Calculated properties

When a C atom (bonded to H, 2 C and Mg; one of 2 alike) of intact adsorbed Mg(EtCp)2 on hydroxylated α-Al₂O₃(0001) surface with 15.3 bridging OH groups per nm² (coverage 0.73 per nm²) is calculated with HSE06 ΔSCF on r²SCAN+rVV10 geometries (remark: not checked against measurements; partly dissociated, with a bond stretched by over 18%), the core-level C 1s binding-energy shift (relative to C bonded to H, 2 C and Mg in gaseous Mg(EtCp)2, C-C 1.42 Å, C-Mg 2.32 Å) is -3.22 eV.
When the band of the C-H stretch of CH3 bonded to N (the lower in wavenumber of 2 such; 2 modes per cell) at the reacting site before the step NMe2* + H* → HNMe2 (earlier: HNMe2 dissociates at a bond to H) on pristine Mo(110) (1.1 nm² cell) is calculated with GGA-PBEsol (remark: not checked against measurements), the infrared band strength per cell for out-of-plane polarisation is 11 km/mol.
We ran ωB97M-V/SMD//B3LYP-D4 on H₃PO₄-induced splitting of Cd(OH)(H₂O)₂-SeH (CdSe model cluster) at its Cd–Se bond under aqueous conditions (3 further explicit waters, etchant at 1 mol/L, an alternative to the lowest path found, a path on which the metal first binds the new group) (remark: this method missed its lab check; the metal has fewer neighbors than in many solids, so may react far more easily than its film; the metal may hold too few waters; ωB97M-V's barriers on metals are below measured ones) and found that its overall free-energy barrier ΔG‡ (25 °C, largest climb from the reactants or any earlier minimum) is 45.7 kJ mol⁻¹.
When gaseous AlMe2(SiCl3) (name: dimethyl(trichlorosilyl)aluminium) is calculated with G0W0@ωB97X-D3(BJ)//ωB97X-D3(BJ) (remark: not checked against measurements), the ionisation energy of occupied level 14, counted from the highest, degenerate levels grouped is 26.0 eV.
When the surface step CoCl₂* + SiCl₃* → CoCl* + SiCl₄* on the Co/Si-terminated (110) face of CoSi₂ is calculated with rev-vdW-DF2 (remark: this method missed its lab check; the saddle is only one stage's, and another may be higher; a much lower path may exist; DFT didn't follow the whole path), the E_TS − E_IS, with the reactants adsorbed separately as the initial state is 2.14 eV.
When the reaction Al(N(CH3)2)2(Cp)* → Al(N(CH3)2)2* + (Cp)* on Al/Cu-terminated θ-CuAl2(101) is calculated with RPBE//rev-vdW-DF2 (remark: the surface itself rearranges; the saddle has no imaginary mode on a rigid slab), the activation energy from the adsorbed reactant is 0.26 eV.
We ran HISS on Cu on Si's site in 3C-SiC (F-43m) (net spin 3 μB at charge 0 and 2 μB at charge -1) (remark: the spin is unsure; such barriers missed their lab check, and real ones can be far lower) and found that its Marcus barrier for electron capture in charge state 0 is 0.55 eV, its classical hole capture barrier at charge -1 from the configuration coordinate diagram is 1.56 eV and its Marcus barrier for valence-band hole capture by the -1 charge state is 1.51 eV.
When Mn on Hf's site in HfSiO4 (I41/amd) (charge -1, spin 2, about C2v symmetry, nucleus: Si with 4 O at 1.61 to 1.63 Å, 2.85 Å from the atom with the most spin) is calculated with r²SCAN on HSE06 geometries (remark: the isotropic part lacks core polarization), the ²⁹Si isotropic hyperfine coupling constant is 0.42 MHz and the A_dip(²⁹Si) (A∥ = A_iso + 2A_dip) is -0.61 MHz.